Computed values

At the harmonic transition-state theory on r2SCAN+rVV10//rev-vdW-DF2 level, AlH₂* → AlH* + H* on Cu(111) (remark: the same calculation in rev-vdW-DF2 missed its lab check on barriers) shows a log10 of the forward rate constant in s⁻¹ (200 °C) of 12.7, a log10 of the forward rate constant in s⁻¹ (300 °C) of 12.7, a log10 of the forward rate constant in s⁻¹ (400 °C) of 12.8 and a log10 of the backward rate constant in s⁻¹ (300 °C, per site at unit coverages) of 11.3. According to harmonic transition-state theory on RPBE//rev-vdW-DF2, W(CH₃)₆* → W(CH₃)₅* + CH₃* on W(110) (remark: the reactant is unbound in this method, so this means little) has a log10 of the forward rate constant in s⁻¹ (200 °C) of 10.4, a log10 of the forward rate constant in s⁻¹ (300 °C) of 10.6 and a log10 of the forward rate constant in s⁻¹ (400 °C) of 10.8. According to harmonic transition-state theory on rev-vdW-DF2, the reaction SiH4* + Cl* → SiH3* + HCl* on Co/Si-terminated CoSi(100) precovered with 8.5 Cl per nm² (lateral cell area: 1.17 nm²) (remark: this method missed its lab check on clean surfaces' barriers; the surface itself rearranges; the layer rearranges into a higher form than its reference, and a lower one may exist; the barrier may be too high, as the path starts above the reactants' lowest state) has a log10 of the forward rate constant in s⁻¹ (200 °C, per site at unit coverages) of -9.9, a log10 of the forward rate constant in s⁻¹ (300 °C, per site at unit coverages) of -6.4 and a log10 of the forward rate constant in s⁻¹ (400 °C, per site at unit coverages) of -3.9. According to harmonic transition-state theory on optB88-vdW//rev-vdW-DF2, CHCHCHCCHO* → CCHCHCCHO* + H* on Ir(111) (remark: the same calculation in rev-vdW-DF2 missed its lab check on barriers) has a log10 of the forward rate constant in s⁻¹ (200 °C) of 8.1, a log10 of the forward rate constant in s⁻¹ (300 °C) of 9.1, a log10 of the forward rate constant in s⁻¹ (400 °C) of 9.8 and a log10 of the backward rate constant in s⁻¹ (300 °C, per site at unit coverages) of 8.4. At the harmonic transition-state theory on rev-vdW-DF2 level, the dissociation of adsorbed CH₃N(CH₂)CH₃ into adsorbed CH₃N(CH)CH₃ and H on the Al/Ni-terminated NiAl(110) surface (remark: this method missed its lab check on barriers) shows a log10 of the forward rate constant in s⁻¹ (200 °C) of 6.8, a log10 of the forward rate constant in s⁻¹ (300 °C) of 7.8, a log10 of the forward rate constant in s⁻¹ (400 °C) of 8.6 and a log10 of the backward rate constant in s⁻¹ (300 °C, per site at unit coverages) of 8.8. According to harmonic transition-state theory on RPBE//rev-vdW-DF2, the elementary step SiCl₂N(CH₃)₂* → SiClN(CH₃)₂* + Cl* over the silicon-terminated (021) facet of C49-phase TiSi₂ (axis convention a < c < b) (remark: the barrier may be too low, as DFT didn't follow the whole path) has a log10 of the forward rate constant in s⁻¹ (200 °C) of 7.7, a log10 of the forward rate constant in s⁻¹ (300 °C) of 8.5, a log10 of the forward rate constant in s⁻¹ (400 °C) of 9.1 and a log10 of the backward rate constant in s⁻¹ (300 °C, per site at unit coverages) of 3.5. According to harmonic transition-state theory on rev-vdW-DF2, decomposition of adsorbed CCHCCHC to adsorbed CHCCHC and adsorbed atomic carbon on the Ru(101̄1) surface (remark: this method missed its lab check on barriers) has a log10 of the forward rate constant in s⁻¹ (200 °C) of 8.2, a log10 of the forward rate constant in s⁻¹ (300 °C) of 9.0, a log10 of the forward rate constant in s⁻¹ (400 °C) of 9.7 and a log10 of the backward rate constant in s⁻¹ (300 °C, per site at unit coverages) of 2.0. At the harmonic transition-state theory on rev-vdW-DF2 level, AlH₂Cl(ads) → AlHCl(ads) + H(ads) on Al-terminated γ-TiAl(110) (remark: this method missed its lab check on barriers; a bond is so stretched that an adsorbate may be little more than its pieces) shows a log10 of the forward rate constant in s⁻¹ (200 °C) of 11.4, a log10 of the forward rate constant in s⁻¹ (300 °C) of 11.7 and a log10 of the forward rate constant in s⁻¹ (400 °C) of 11.8. At the harmonic transition-state theory on r2SCAN+rVV10//rev-vdW-DF2 level, Ta(NH₂)F₂* → TaF₂* + NH₂* on the N-terminated ε-TaN(101̄1) surface (remark: the same calculation in rev-vdW-DF2 missed its lab check on barriers) shows a log10 of the forward rate constant in s⁻¹ (200 °C) of 6.6, a log10 of the forward rate constant in s⁻¹ (300 °C) of 7.7, a log10 of the forward rate constant in s⁻¹ (400 °C) of 8.5 and a log10 of the backward rate constant in s⁻¹ (300 °C, per site at unit coverages) of 5.6. According to harmonic transition-state theory on r2SCAN+rVV10//rev-vdW-DF2, N₂H₄* → 2 NH₂* on Br-precovered Mo(110) (3.6 Br/nm²) (lateral cell area: 1.12 nm²) (remark: the same calculation in rev-vdW-DF2 missed its lab check on clean surfaces' barriers) has a log10 of the forward rate constant in s⁻¹ (200 °C) of 9.9, a log10 of the forward rate constant in s⁻¹ (300 °C) of 10.5, a log10 of the forward rate constant in s⁻¹ (400 °C) of 11.0 and a log10 of the backward rate constant in s⁻¹ (300 °C, per site at unit coverages) of -13.9. According to harmonic transition-state theory on RPBE//rev-vdW-DF2, SiH₃N(CH₃)₂(ads) → SiH₂N(CH₃)₂(ads) + H(ads) on Si-terminated RhSi(011) (MnP type, axes b < a < c) (remark: it probably has a faster way to split) has a log10 of the forward rate constant in s⁻¹ (200 °C) of 12.6, a log10 of the forward rate constant in s⁻¹ (300 °C) of 12.7, a log10 of the forward rate constant in s⁻¹ (400 °C) of 12.8, a log10 of the backward rate constant in s⁻¹ (300 °C, per site at unit coverages) of 5.8 and a log10 of the reaction probability per collision from the gas (300 °C) of -1.0. At the harmonic transition-state theory on r2SCAN+rVV10//rev-vdW-DF2 level, the reaction Ru(EtCp)* → Ru(cyclo[C(CHCH3)CHCHCHCH])* + H* on Al-terminated RuAl(100) (remark: the same calculation in rev-vdW-DF2 missed its lab check on barriers) shows a log10 of the forward rate constant in s⁻¹ (200 °C) of -0.5, a log10 of the forward rate constant in s⁻¹ (300 °C) of 1.8, a log10 of the forward rate constant in s⁻¹ (400 °C) of 3.5 and a log10 of the backward rate constant in s⁻¹ (300 °C, per site at unit coverages) of 9.2.